DFT results

We ran r²SCAN on r²SCAN+rVV10 geometries on the reaction Si-O + H2O → Si-OH + H-O of one molecule with one Si-O bond in low-density a-SiO2 (for one representative 1.63 Å Si–O bond, attacked Si coordinated by 4 O, leaving O by 2 Si, Si–O–Si angle 136°) (remark: not checked against measurements; the glass is a bond-switching model) and found that its relative energy ΔE of the reactant complex (free gas + empty glass = 0) is 0.05 eV.
When the reaction Si-O + H2 → Si-H + H-O of one molecule with one Si-O bond in SiO2 glass with six Si atoms per OH group (represented by Si36O75H6) (for one representative 1.61 Å Si–O bond, attacked Si coordinated by 4 O, leaving O by 2 Si, Si–O–Si angle 134°) is calculated with r²SCAN+rVV10 (remark: not checked against measurements; the glass is a bond-switching model), the relative energy ΔE of the reactant complex (free gas + empty glass = 0) is -0.09 eV.
We ran rev-vdW-DF2 on r²SCAN+rVV10 geometries on the reaction Si-O + H2O → Si-OH + H-O of one molecule with one Si-O bond in CaMgSi2O6 (amorphous) (attack on Si with 4 O ligands, at one bond of length 1.61 Å selected for a low TS, leaving O attached to 1 Si and 3 Ca at 94°, 105° and 136° relative to the bond) (remark: not checked against measurements; a learned potential made the glass; other bonds change too; the search is unsure in glasses with a metal) and found that its relative energy ΔE of the reactant complex (free gas + empty glass = 0) is -0.61 eV.
We ran r²SCAN+rVV10 on the reaction B-C + H2 → B-H + H-C of one molecule with one B-C bond in a-SiBCN (8 at.% H, Si28B24N54C8H10 supercell) (single site chosen for low TS energy, bond length: 1.72 Å, attacked B coordination: 1 N + 2 C, leaving C coordination: 4 B, angles to the bond at that C: 87°, 109°, 119°) (remark: not checked against measurements; the glass is a bond-switching model; this glass's gap and easiest reactions may be those of defects) and found that its relative energy ΔE of the reactant complex (free gas + empty glass = 0) is -0.16 eV.